First-principles data

In$_2$NAs (space group P3m1, No. 156), +3% biaxial strain in the (10-10) plane, other dimensions held by DFT (PBEsol) -> dimensionless electron–phonon coupling λ$_{el}$-ph 0.290, mean free path of electrons at room temperature 9.395 nm
CuIn2 (space group Fm-3m) by DFT (PBEsol) -> dimensionless electron–phonon coupling λ$_{el}$-ph 0.310, mean free path of electrons at room temperature 19.87 nm
VW (space group Amm2, No. 38), on the lattice of TiW by r2SCAN meta-GGA -> dimensionless electron–phonon coupling λ$_{el}$-ph 0.697, mean free path of electrons at room temperature 4.117 nm
Ir$_7$Cd (space group Fm-3m, No. 225), on the lattice of Ir7In by r2SCAN meta-GGA -> dimensionless electron–phonon coupling λ$_{el}$-ph 0.513, mean free path of electrons at room temperature 5.923 nm